Computed values

[PBEsol] Hf1 O6 Pb1 Sr1 Ti1 (space group No. 47): hole mass (harmonic mean over directions) = 0.498 m_e
[r2SCAN] Al1 N3 Sc1 Y1 (space group No. 44): hole mass (harmonic mean over directions) = 0.398 m_e
[PBEsol] Bi1 K1 O6 Zr2 (space group No. 38): hole mass (harmonic mean over directions) = 1.786 m_e
[PBEsol] calcite-type GaBO3 (space group No. 167) (remark: doubtful): hole mass (harmonic mean over directions) = 1.381 m_e
[PBE] AlIn3PAs3 (space group Pm), at 3 GPa (remark: doubtful): hole mass (harmonic mean over directions) = 0.095 m_e
[r2SCAN+rVV10] Hf1 O4 Sn1 (space group No. 11): hole mass (harmonic mean over directions) = 1.971 m_e
[PBEsol] Ge1 In2 O7 Si1 (space group No. 8) (remark: doubtful): hole mass (harmonic mean over directions) = 2.181 m_e
[PBE] Cs1 Nb1 O3 (space group No. 160) (remark: doubtful): hole mass (harmonic mean over directions) = 2.439 m_e
[PBE] Ge1 O2 Sr1, two-dimensional (2D) nanosheet: hole mass (harmonic mean over directions) = 1.656 m_e
[PBE] Al4 B1 Ga3 N8 (space group No. 6): hole mass (harmonic mean over directions) = 0.686 m_e
[r2SCAN] Na1 O6 Sc1 Se2 (space group No. 62), +2.25% shear, axes [010] and [100] (remark: doubtful: the cells may differ in a second way, such as a distortion that only some of them made, so their differences needn't come from the stated change): hole mass (harmonic mean over directions) = 1.929 m_e, energy relative to the unstrained cell = -1.596 meV/atom
[r2SCAN] Mg2 O3 Zn1 (space group No. 164), +2.4% (0001) biaxial strain, out-of-plane dimension fixed: hole mass (harmonic mean over directions) = 1.134 m_e, energy relative to the unstrained cell = 13.48 meV/atom, mean in-plane stress, positive in tension = 9.520 GPa